Simulation summary

At the scalar-relativistic r²SCAN level, the Te + Bi system (two neutral atoms in free space) (lowest electronic state found, classical scattering by the repulsive part of the potential, Te striking Bi at rest, by laboratory energy) (remark: not checked against measurements) shows a cross-section for nuclear stopping at an energy of 161 eV of 474 eV Å², a cross-section for nuclear stopping at an energy of 483 eV of 929 eV Å², a cross-section for nuclear stopping at an energy of 1611 eV of 1800 eV Å² and a cross-section for nuclear stopping at an energy of 4832 eV of 3000 eV Å².

At the HSE06 level, a vacancy of In next to a vacancy of O in InGaZnO4 [P2/m] (Ga and Zn ordered in rows, charge 0, spin 1/2, on the In site with 6 O at a mean 2.19 Å and the O site with 3 In and 1 Zn at a mean 2.12 Å, about Cs symmetry, nucleus: O with 1 Zn at 2.02 Å and 2 In at 2.22 Å, with the most spin) shows a spin-up minus spin-down p occupation in the atom's PAW sphere of 0.724 electrons.

At the r²SCAN+rVV10 on rescaled rev-vdW-DF2 geometries level, a single molybdenum solute atom on a substitutional site 2.3 Å below the (10-11) surface of ruthenium (remark: the same calculation in rev-vdW-DF2 missed its lab check on pure metals) shows a substitutional formation energy E_form (Mo supplied by solid molybdenum, Ru removed to solid ruthenium) of -0.52 eV and a ΔE_seg (this site minus the equivalent site at 4.4 Å depth) of -0.26 eV.

At the rev-vdW-DF2 level, the transition state for diffusion of H into the Al-terminated RuAl(100) surface (the most weakly bound atom of an adsorbed layer of 9.8 H atoms/nm² (7 per cell), with the others left on the surface, between its most stable site on the surface and that up to 2.15 Å deep) shows a H height above the topmost atoms of the clean surface of -0.79 Å, a nearest-neighbor H–Ru distance of 1.65 Å, a nearest-neighbor H–Al distance of 1.78 Å, a distance d_H–H to the nearest neighbouring H of the overlayer of 2.17 Å and a Bader charge of the hydrogen atom of -0.47 e.

At the rev-vdW-DF2 level, Me-amd* + BH2* formation from BH2N(C(CH3)(NCH3))(CH3)* on a (111)-oriented Cu surface (Me-amd: N,N'-dimethylacetamidinate) (remark: this method missed its lab check) shows a reaction barrier measured from the adsorbed reactant of 1.13 eV and a transition-state energy referenced to the vapour-phase reactant of -0.04 eV.

At the HSE06 on r²SCAN geometries level, an In atom (neighbours O at 2.01, 2.07, 2.12, 2.25 and 2.29 Å; nearest metal Zn at 3.10 Å; 1.98 Å from the defect) at an O vacancy (charge +1; the missing O was bonded to 3 In and 1 Ga; nearest metals In at 1.9 Å, In at 2.0 Å, Ga at 2.4 Å, In at 2.8 Å and Zn at 3.3 Å) in In-Ga-Zn oxide (amorphous, 2:1:1 metal atomic ratio) (remark: a learned potential made the glass; it may ionize in a larger cell; this form is never the stable one in HSE06) shows an integrated s spin density within the atom's PAW sphere of 0.011 electrons, an on-site p spin magnetisation within the PAW radius of 0.013 electrons and a d-orbital spin population in the atom's PAW sphere of 0.007 electrons.

At the LDA level, ZrO2:Lu,Nb (12.5 and 12.5 cat%, respectively) in the monoclinic P21/c phase (stress-free, one quasi-random Zr24Lu4Nb4O64 cell) (remark: not checked against measurements) shows an energy referenced to the polar Pca21 structure of -30.0 meV per formula unit.

At the optB88-vdW//rev-vdW-DF2 level, AlH(CH3)Cl on Al-terminated Al3Ti(110) (remark: the same calculation in rev-vdW-DF2 missed its lab check on binding energies; some starts fell apart, so it may be short-lived) shows a harmonic free energy of adsorption at 10 Pa and 200 °C of -0.42 eV, a harmonic free energy of adsorption at 10 Pa and 300 °C of -0.15 eV and a harmonic free energy of adsorption at 10 Pa and 400 °C of 0.12 eV.

According to ωB97M-V/C-PCM//B3LYP-D4, the aqueous cleavage of the In-N bond of [In(OH)3-NH2]⁻ (a cluster model of InN in an alkali) by water (3 further explicit waters, in pure water, hydrolysis) (remark: this method missed its lab check; the change with temperature is unreliable; the metal has fewer neighbors than in many solids, so may react far more easily than its film; the metal may hold too few waters; ωB97M-V's barriers on metals are below measured ones) has a log10(k_Eyring/s⁻¹) per bond at 80 °C in pure water of 9.2 and a log10(k_Eyring/s⁻¹) per bond at 160 °C in pure water of 10.0.

According to ωB97X-D3(BJ), gaseous ZnEt(NiPr2)⁺ (doublet, cation of: (diisopropylamido)(ethyl)zinc) has a zero-point energy EZP of 7.081 eV.

According to rev-vdW-DF2 on r²SCAN+rVV10 geometries, pristine monolayer hexagonal BN (h-BN), free-standing, with a single silver atom on it (remark: not checked against measurements) has an out-of-plane migration barrier through the layer from the landing site of 8.56 eV.

At the rev-vdW-DF2 level, the ring fragment cyclo[CCHCHCHCH] bound to the Si-terminated (111) surface of C54-type TiSi2 (remark: the surface itself rearranges) shows a shortest interfacial C–Si bond, adsorbate C to surface Si of 1.83 Å, a shortest interfacial C–Ti bond, adsorbate C to surface Ti of 2.31 Å, a longest carbon-carbon bond length in the adsorbate of 1.44 Å and a C–H bond length in the adsorbate of 1.09 Å.

At the DD-PBE0 on r²SCAN geometries level, an extra K atom in amorphous AlN (charge +1, Fermi level at mid-gap, mean over cells' lowest sites) (remark: not checked against measurements; a learned potential made the glass; the glass settled further in some cells) shows a solution energy relative to a free potassium atom of 0.20 eV.

According to B2GP-PLYP-D3(BJ)//ωB97X-D3(BJ), gaseous Al(CF3)3 (name: tris(trifluoromethyl)aluminium) (remark: not checked against measurements) has an IP_ad (cation is a complex of weakly interacting fragments) of 7.80 eV, a vertical electron affinity (VEA) of 1.33 eV, an electron affinity E(optimized neutral) − E(optimized anion) of 2.34 eV and a vertical detachment energy of the anion of 3.41 eV.

At the r²SCAN ΔSCF on r²SCAN+rVV10 geometries level, a C atom (bonded to 3 H and C) of intact adsorbed MeCHO on Mo(110)-(2×1)-O (θ = 1/2, 3-fold hollow sites) (coverage 0.89 per nm²) shows an EB(C 1s) (EF = 0, calibrated to one experimental line) of 284.18 eV.

At the r²SCAN+rVV10 level, atomic O adsorbed on α-cristobalite SiO2(101) with 4.9 OCH3 per nm² (coverage 0.61 per nm², reacted: OH (with H from the surface, on C)) shows a closest bonding distance of adsorbate O to surface C of 1.38 Å, a closest bonding distance of adsorbate O to surface H of 0.98 Å and a r_min(H···O), hydrogen bond O–H···O with adsorbate as H donor of 1.80 Å.

At the r²SCAN level, a Nb interstitial defect (Nb_i) in Si (silicon) (net spin 2 μB at charge +1 and 1 μB at charge 0) (remark: such barriers missed their lab check, and real ones can be far lower) shows a nonradiative electron capture barrier in the Marcus approximation, charge state +1 before capture of 0.55 eV and a ΔEb for h⁺ capture (Marcus), initial charge state 0 of 0.24 eV.

At the r²SCAN+rVV10 level, polar o-HfO2 (010) (bulk Pmn2_1, free-standing slab, 8 cation layers) (indexed on a 3.4 × 5.1 × 3.8 Å cell, bare) (remark: not checked against measurements; it may have no barrier to the lower form; only metastable) shows an E_surf (mean of both faces) of 1.28 J m⁻², an E_rel (reference: bulk monoclinic P21/c) of 366.7 meV per cation, an E_rel with respect to the lowest minimum located for this film of 8 meV per cation and a magnitude of the vacuum-level offset between the two faces of 0.01 eV.

According to binary-encounter-Bethe (BEB) theory on Hartree-Fock orbitals with an ωB97M-V threshold, gaseous acnac (name: the neutral radical of the 4-methylamino-3-penten-2-onato ligand) (remark: not checked against measurements) has an ionization rate constant Kiz for Maxwellian electrons at Te = 2 eV of 2.7e-16 m³/s, an ionization rate constant Kiz for Maxwellian electrons at Te = 3 eV of 2.3e-15 m³/s, an ionization rate constant Kiz for Maxwellian electrons at Te = 5 eV of 1.7e-14 m³/s and an ionization rate constant Kiz for Maxwellian electrons at Te = 10 eV of 9.8e-14 m³/s.

At the r²SCAN+rVV10//rev-vdW-DF2 level, scission of surface-bound Rh(CH2CHCH)(CO)2 into surface-bound Rh(CO)2 and CH2CHCH on Rh(111) (remark: this method puts whole depositions too far uphill; the slab's lower magnetic state isn't used) shows a reaction energy E_rxn, non-interacting separate adsorbates of 0.01 eV.

At the r²SCAN level, interstitial Ru in α-Al2O3 [R-3c] (net spin 1 μB at charge +1 and 2 μB at charge 0) (remark: the spin is unsure; such values missed their lab check) shows a FWHM at 0 K of the luminescence from hole capture by a centre of charge 0 of 0.74 eV.

At the r²SCAN + T-matrix and Boltzmann transport level, a B interstitial defect (B_i) in cubic diamond (carbon) (neutral, 1 unpaired electron, 1e20 defects/cm³) (remark: this method missed its lab check; leaves out scattering by the defect's spin or reorientation) shows a lattice thermal conductivity κL at 300 K for a boundary mean free path of 20 nm of 60.3 W m⁻¹ K⁻¹, a lattice thermal conductivity κL at 300 K for a boundary mean free path of 100 nm of 154 W m⁻¹ K⁻¹ and a lattice thermal conductivity κL at 300 K for a boundary mean free path of 1000 nm of 305 W m⁻¹ K⁻¹.

At the r²SCAN on r²SCAN+rVV10 geometries level, 2H-WSe2 (P63/mmc) with N on 1.56% of the Se sites (5.0×10²⁰ cm⁻³) (bulk layered crystal, periodic array of neutral dopants, at the undoped r2SCAN+rVV10 lattice, no spin-orbit coupling) (remark: not checked against measurements; its carriers are neither clearly free nor bound; the valence band edge is ill-defined) shows a theoretical mean height above the valence band edge of the minority-spin impurity band in the forbidden gap of 0.12 eV, a theoretical minimum energy E_min of the impurity-derived minority-spin gap states (vs. VBM) of 0.07 eV, a theoretical top of the minority-spin in-gap impurity band relative to the VBM of 0.22 eV, an in-gap impurity band (IB) occupancy for minority spin of 13 %, a N character of the minority-spin in-gap impurity band of 12 % and a contribution from the neighbours of N to the impurity band in the band gap (minority spin) of 14 %.

According to r²SCAN, polar o-Hf0.5Zr0.5O2 with 3.12% of the cations replaced by Mg and 1.56% of the O sites left vacant as compensation ((111) film at 0% biaxial strain, one quasi-random Zr16Hf15MgO63 cell, uniform polarization reversal with the polar and spacer layers swapping roles) (remark: the same calculation in r2SCAN+rVV10 missed its lab check; real films switch at far lower fields) has an intrinsic coercive field for forward switching, from the steepest slope of the energy path of 11.4 MV/cm and a homogeneous-switching coercive field from the path's steepest slope, backward of 10.2 MV/cm.